Calculated properties

fluorinated bixbyite In2O3(111), with 3.4 F per nm², ligand transfer F* + AlCl(CH3)2 → CH3* + AlFCl(CH3), which hands CH3 to a top In atom (originally bonded to 3 O and 3 F; already with 2 CH3 in place of as many F; already 2.7 Å from its original site), 1.78 nm² cell / transition-state theory on r2SCAN+rVV10 (remark: this method missed its lab check on barriers; the barrier may be largely the molecule's release from another site; the products lie above the transition state; the reagent may bind far more strongly at the surface's O) / log10 of the rate constant of crossing the barrier in s⁻¹ (from the adsorbed state, 150 °C): -6.7 / log10 of the rate constant of crossing the barrier in s⁻¹ (from the adsorbed state, 250 °C): -3.1 / log10 of the rate constant of crossing the barrier in s⁻¹ (from the adsorbed state, 350 °C): -0.7
amorphous Ga-Zn oxide (Ga:Zn = 1:2), Zn atom (bonded to 3 O; to 4 O without the defect; 2.20 Å from the defect) at an O vacancy (charge 0; the missing O was bonded to 1 Ga and 2 Zn; nearest metals Zn at 1.3 Å, Ga at 1.6 Å, Zn at 2.2 Å, Zn at 3.4 Å and Ga at 3.4 Å) / r2SCAN (remark: such values missed their lab check; a learned potential made the glass) / quadrupole coupling C_Q of ⁶⁷Zn: 45.4 MHz / field-gradient asymmetry η: 0.79
bare rutile TiO2(110), reaction InMe3 → InMe2* + Me* (dissociative adsorption), 1.15 nm² cell / r2SCAN+rVV10 (remark: sensitive to the slab's thickness) / In-O distance at the transition state (a bond that the reaction forms): 2.39 Å / C-Ti distance at the transition state (a bond that the reaction forms): 2.48 Å / In-C distance at the transition state (a bond that the reaction breaks): 2.31 Å / lower bound on the transition state's imaginary frequency: 86 cm-1
α-cristobalite SiO2(101) with 4.9 single silanols per nm², band of the symmetric N-C stretch of CH3 bonded to N (mixed with the rock of CH3 bonded to N; Si-N stretch of N bonded to two C and Si; the higher in wavenumber of 2 such; one mode per cell) at the reacting site after the step O-SiMe3* + SiH(NMe2)3 → O-SiH(NMe2)2* + SiMe3(NMe2) (earlier: SiMe3(NMe2) binds at O-H and loses NMe2 as HNMe2), 1.6 nm² cell / PBEsol (remark: not checked against measurements; the product may have lower forms) / infrared intensity (per cell, field normal to the surface): 33 km/mol
substrate-free Hf0.5Zr0.5O2 film 6 cation layers thick, cut parallel to the (001) plane of the monoclinic P21/c crystal, Hf and Zr in alternate planes, 2×1 cell, bare, doped with 1 La for Hf and 1 F for O per 53 Å² cell, dopants in the middle layers / PBEsol on r2SCAN+rVV10 geometries (remark: not checked against measurements; its sign can depend on which middle layer the dopants took) / change on doping in the vacuum-level step (face with the higher vacuum level before doping minus face with the lower vacuum level before doping): -0.05 eV
N vacancy with added H near the interface of Si3N4 on the polar faces of Al0.25Ga0.75N, a-Si3N4/Al0.25Ga0.75N(000-1) N-face, interface 2, 1.4 Å into the a-Si3N4 / TASK (remark: one site in one model; one charge is only metastable; the same calculation in HSE06 missed its lab check) / transition level above valence band of Al0.25Ga0.75N (+1/0): 0.27 eV
CdTe, point defect Sb_Cd, charge +1, atom: Cd with 4 Te at 2.82 to 2.89 Å, 4.7 Å from the defect / PBEsol ΔSCF on r2SCAN geometries (remark: such values missed their lab check, which had only other elements) / core-level Cd 3d binding-energy shift (relative to the perfect crystal): 0.27 eV
Nb (space group Im-3m), V_Nb–N_i / r2SCAN / relaxation volume (216-site supercell): -3.3 Å³ / distance from the defect atom to the nearest Nb atom: 2.12 Å / distance from the N defect atom to the center of the vacant site: 1.64 Å / Bader charge of the N defect atom: -1.65 e
monoclinic HfO2 (space group P21/c), Si_Hf–Nb_Hf, charge 0, spin 1/2, about C1 symmetry, nucleus: Hf with 7 O at 2.05 to 2.25 Å, 3.42 Å from the atom with the most spin / HSE06 (remark: hardly checked against measurements for such a metal; the isotropic part lacks core polarization) / principal ¹⁷⁷Hf hyperfine value (smallest in size): 11.7 MHz / principal ¹⁷⁷Hf hyperfine value (middle in size): 12.3 MHz / principal ¹⁷⁷Hf hyperfine value (largest in size): 12.7 MHz
Mo4 cluster adsorbed on the clean (001) surface of monoclinic WO3, lowest total energy among the structures sampled, no cluster-surface reaction / PBEsol (remark: the same calculation in r2SCAN+rVV10 missed its lab check; an atom lies within the surface; rests on an intact structure that is metastable against reacting with the surface) / binding energy per atom against isolated adatoms (positive if bound): -0.38 eV
the aqueous cleavage of the Si-Ge bond of SiH2(GeH3)-GeH3 (a cluster model of SiGe) by HF with H3O⁺, 3 further explicit waters, etchant at 1 mol/L, its parts already together, associative path / ωB97M-V/SMD//B3LYP-D4 (remark: this method missed its lab check; ωB97M-V's barriers for Ge and SiGe are far above those from measured etch rates) / gas-phase electronic part of the Gibbs energy barrier at 25 °C: 183.1 kJ/mol / continuum solvation part of the Gibbs energy barrier at 25 °C: -119.9 kJ/mol / zero-point part of the Gibbs energy barrier at 25 °C: 14.3 kJ/mol / thermal enthalpy part of the Gibbs energy barrier at 25 °C: 1.4 kJ/mol / entropic (-TΔS) part of the Gibbs energy barrier at 25 °C: 49.9 kJ/mol
GaN, point defect Pt_Ga, defect conc. 1E20/cm3, q = -1, 2 unpaired e⁻, directional avg., excl. free-carrier scattering / PBEsol (partly with r2SCAN force constants) + T-matrix and Boltzmann transport (remark: the same calculation in r2SCAN missed its lab check on dopants that give free carriers; the defect's scattering is probably a little low; leaves out scattering by the defect's spin or reorientation) / lattice thermal conductivity at 200 K: 72.6 W/(m K) / lattice thermal conductivity at 400 K: 51.5 W/(m K) / lattice thermal conductivity at 600 K: 40.8 W/(m K)
amorphous In-Zn oxide (In:Zn = 5:1), defect-free / r2SCAN (remark: such values missed their lab check; a learned potential made the glass) / mean size of the quadrupole coupling C_Q of ⁶⁷Zn (highest of 7 quenched samples): 23.3 MHz / scatter (1σ) of the mean size of the quadrupole coupling C_Q of ⁶⁷Zn (over 7 quenched samples): 1.8 MHz
a-InGaZnO (In:Ga:Zn = 3:2:1), In atom (bonded to 6 O at 2.09 to 2.43 Å), defect-free quenched configuration #3 / LAK on r2SCAN geometries (remark: such values missed their lab check, which had only other elements; a learned potential made the glass; the sign means little, as η is near 1) / quadrupole coupling C_Q of ¹¹⁵In: 252 MHz
SiBr2CH3* → CH3* + SiBr2* on the Si-terminated HfSi(210) surface (b < c < a) / optB88-vdW//rev-vdW-DF2 (remark: the same calculation in rev-vdW-DF2 missed its lab check) / activation barrier from the adsorbed reactant: 1.39 eV
Cu at the Σ3 (112)[1-10] symmetric tilt grain boundary (coherent twin) in bcc W, substituting for W, 2.71 solute atoms per nm² / LAK + Landauer transport (remark: the same calculation in r2SCAN missed its lab check on pure metals' clean boundaries; may not be converged) / specific resistance added to the clean boundary's: 0.44 fΩ m² / specific resistance: 1.54 fΩ m² / mean electron reflection probability: 53.0 % / Landauer conductance per area: 0.3439 ×10¹⁵ S/m²
Bi3SbTe6 (space group R-3m), point defect P_Te, ordered alloy, Wyckoff 6c, site NN: 3 Bi, d_avg = 3.07 Å / DD-RSH-CAM / distance from the P atom to its nearest neighbour, Bi (charge -1): 2.72 Å / displacement of the P atom from the lattice site (charge -1): 0.21 Å
zinc-blende SiGe (space group F-43m), Sn on Ge's site next to interstitial F, an ordered alloy, charge +1, C1 but nearly Cs symmetry, local vibrational mode: the 2nd highest of 5 found about its light atoms, mostly of atoms other than the defect's F / RPBE at r2SCAN's lattice (remark: the defect has a further local mode, which wasn't calculated) / harmonic wavenumber (64-site cell, one k-point): 421 cm-1
SiH3Cl* → SiH2Cl* + H* step on a RhSi(011) surface (MnP type, b < a < c) terminated by Si and precovered with 12.6 Si atoms per nm², in-plane cell area 1.58 nm² / r2SCAN+rVV10//rev-vdW-DF2 (remark: the same calculation in rev-vdW-DF2 missed its lab check on clean surfaces' barriers; the search may have missed a lower arrangement of the layer; it binds differently on the clean surface) / energy of the transition state less that on the clean surface, both relative to the gas: 0.47 eV
PbSe (space group Fm-3m), cleavage on the (111) plane, with a stepped cut in a cell of 4.37 × 7.57 Å / HSE06 on r2SCAN geometries (remark: not checked against measurements; may depend on the slab's thickness) / relaxed work of separation (both faces together, for the lowest structure found in r2SCAN): 0.659 J/m²
Ga/1T-SnS2 monolayer (single adatom) / r2SCAN+rVV10 (remark: may depend on the cell and k-mesh) / distance to the nearest S atom (at the easiest hop's saddle): 2.63 Å / height above the clean surface's outermost atom (at the easiest hop's saddle): 1.90 Å / Bader charge (at the easiest hop's saddle): 0.66 e / magnitude of its Hirshfeld spin moment (at the easiest hop's saddle): 0.00 μB
interstitial H inside the layer in free-standing monolayer 1T-ZrSe2 / HSE06 (remark: depends on the cell's size; the same atoms are lower as another defect; not checked against measurements) / formation energy when neutral (from H2 gas): 1.57 eV
NiAl (space group Pm-3m), vacancy-assisted bismuth migration, initial configuration Bi on Ni site plus V(Ni), ground-state pair has Bi shifted to the Al site / optB86b-vdW on r2SCAN geometries (remark: not checked against measurements; may not be converged with the cell's size; the host rearranges differently round the pair and the lone vacancy) / solute-vacancy binding energy (positive if they attract): 0.69 eV
P on Si's site with added H near the interface of HfO2/SiO2 on Si(001), d = 7.2 Å into Si, interface 1: upper Si(001)/SiO2 / r2SCAN (remark: one site in one model; the passivant doesn't stay bonded at the defect; not checked against measurements) / binding energy (positive if bound) relative to interstitial H 6.5 Å into the Si (Fermi level at the VBM of Si): -0.30 eV / binding energy (positive if bound) relative to interstitial H 6.5 Å into the Si (Fermi level at mid-gap of Si): 0.25 eV / binding energy (positive if bound) relative to interstitial H 6.5 Å into the Si (Fermi level at the CBM of Si): 0.62 eV
amorphous indium gallium oxide with an atomic In:Ga ratio of 1:2, O atom (bonded to 2 In and 1 Ga; 2.30 Å from the defect) at interstitial H (charge +1; as a hydroxyl; nearest metals Ga at 2.4 Å, In at 2.6 Å, Ga at 3.1 Å, Ga at 3.2 Å and In at 3.2 Å) / HSE06 on r2SCAN geometries (remark: such values missed their lab check; a learned potential made the glass; includes a lasting rearrangement of the glass) / quadrupole coupling C_Q of ¹⁷O: 5.86 MHz
interstitial F at the coincidence heterointerface joining Si-terminated NiSi2(111) to N-terminated TiN(111), site of lowest segregation energy, one solute atom per 0.88 nm², near-coincidence match of 7:12 surface cells, in-plane rotation 10.9°, misfit accommodated by straining TiN -2.8% and -2.8% / r2SCAN (remark: an idealized interface, with no sites tried inside the TiN) / shortest F-Si distance from the solute: 1.65 Å / Bader charge of the F solute: -0.91 e / Voronoi volume of the F solute: 14.4 Å³
gas-phase dissociative electron attachment e⁻ + AsH(NEt2)2 → AsH(NEt2) + NEt2⁻ / PBE0-D3(BJ)//ωB97X-D3(BJ) (remark: not checked against measurements) / thermochemical threshold energy at 0 K: 1.51 eV
Ge (Fd-3m) with V on 3.12% of the Ge sites (1.4×10²¹ cm⁻³), periodic array of neutral dopants, at the undoped r2SCAN lattice, no spin-orbit coupling, conduction band edge taken at L / HSE06 on r2SCAN geometries (remark: not checked against measurements) / mean energy of the majority-spin V d level in the conduction band (above the valence band edge): 1.36 eV / bottom of the majority-spin V d level in the conduction band (above the valence band edge): 1.36 eV / top of the majority-spin V d level in the conduction band (above the valence band edge): 1.36 eV / filling of the majority-spin V d level in the conduction band: 0.0 % / share on V of the majority-spin V d level in the conduction band: 53 %
CH3Br on the Si/Ti-terminated C54 TiSi2(131) surface (a < b < c setting) / detailed balance with unit sticking on RPBE//rev-vdW-DF2 (remark: the same calculation in rev-vdW-DF2 missed its lab check on binding energies) / log10 of the desorption rate constant in s⁻¹ (200 °C): 11.7 / log10 of the desorption rate constant in s⁻¹ (300 °C): 12.2 / log10 of the desorption rate constant in s⁻¹ (400 °C): 12.6
Mg 2-atom cluster supported on TiN(111) with a complete O layer occupying the next layer of N sites, most stable isomer lying flat on the surface / r2SCAN+rVV10 (remark: an idealized termination) / shortest Mg-Mg distance within the cluster: 3.03 Å / shortest distance to a surface O atom: 1.99 Å / net Bader charge on the cluster: 2.85 e / net Hirshfeld spin moment on the cluster: 0.8 μB / adhesion energy against the free cluster frozen in this shape (positive if bound): 5.08 eV
Si2H6 adsorbed on bare In0.5Ga0.5As(110), coverage 0.69 per nm², intact / ωB97M-V//r2SCAN+rVV10 (remark: the same calculation in r2SCAN+rVV10 missed its lab check; the alloy is an ordered stand-in) / adsorption energy (negative if bound): -0.67 eV
F on O's site in amorphous In-Ga-Zn oxide (In:Ga:Zn = 1:2:1), at an O site originally bonded to Ga at 1.84 Å, Ga at 1.93 Å, In at 2.10 Å, Zn at 2.30 Å / DD-PBE0 (remark: a learned potential made the glass; not checked against measurements; one site in one model) / Fermi level, counted upwards from the conduction band minimum, at which the ion takes two electrons and parts into a neutral O vacancy and a distant ion (charge +1): -0.18 eV